First-principles data

Q: What does r2SCAN give for a Na-on-Sc substitution (site 1 of 2) in Sc2S3 [Fddd] (1 in 16) (remark: doubtful: the moment doesn't fit the electron count, so bands are partly filled on this k-mesh)?
A: The total spin moment per cell is 1.168 μB and the largest on-site spin moment is 0.208 μB.

Task: estimate the HSE06 result for a Ba-on-La substitution in LaAu5 [P6/mmm] (1 in 6).
Answer: density of states within about 0.4 eV of the Fermi energy 0.403 states/eV per atom

Task: estimate the HISS result for a (100)-oriented surface of KNaGdTaO5 [P4/nmm] (11.3 Å film).
Answer: computed band gap Eg 4.71 eV

Q: What does r2SCAN give for Nb3Ru [Cmcm]?
A: The cell length a is 6.453 Å, the b is 9.083 Å, the lattice constant c is 4.558 Å, the ρ is 9.441 g/cm3, the mean NN distance is 2.779 Å and the shortest interatomic contact is 2.778 Å.

Task: estimate the HSE06 result for a neutral interstitial Li atom in RbHg2F5 [Immm] (32-atom cell, from the pure elements) (remark: doubtful: it includes the strain energy of another functional's geometry).
Answer: E_f -2.81 eV

Task: estimate the r2SCAN+rVV10 result for a Zr-on-Ti substitution in TiTaCr4 [F-43m] (1 in 4).
Answer: density of states within about 0.4 eV of the Fermi energy 0.673 states/eV per atom

Q: What does LDA give for the (110) surface of WCo2Al [P4/mmm] (3.8 Å film)?
A: The computed band gap Eg is 0.00 eV.

Q: What does DSH give for elpasolite Cs2NaSbCl6?
A: The computed width of the largest electronic gap close to EF is 5.379 eV and the computed HOMO-LUMO gap is 5.379 eV.